Tl in a dilute Cu–Tl alloy at 300 °C and −0.5 GPa
functional: PBEsol energies in the five-frequency model
remark: positive pressure is hydrostatic tension
E_a for solute diffusion: 1.80 eV

Pb in a dilute Ag–Pb alloy at 295 °C and −1.2 GPa
functional: PBEsol energies in the five-frequency model
remark: positive pressure is hydrostatic tension
E_a for solute diffusion: 1.63 eV

Sb in a dilute Cu–Sb alloy at 350 °C and +0.4 GPa
functional: PBEsol energies in the five-frequency model
remark: positive pressure is hydrostatic tension
E_a for solute diffusion: 1.71 eV

Sn in a dilute Ag–Sn alloy at 400 °C and −1.5 GPa
functional: PBEsol energies in the five-frequency model
remark: positive pressure is hydrostatic tension
E_a for solute diffusion: 1.74 eV

Zr in Al at 550 °C
functional: PBEsol energies in the five-frequency model
E_a for solute diffusion: 1.91 eV

In in Cu at 430 °C and +1.5 GPa
functional: PBEsol energies in the five-frequency model
remark: positive pressure is hydrostatic tension
E_a for solute diffusion: 1.80 eV

Hf in a dilute Rh–Hf alloy at 770 °C and +0.2 GPa
functional: PBEsol energies in the five-frequency model
remark: positive pressure is hydrostatic tension
E_a for solute diffusion: 3.85 eV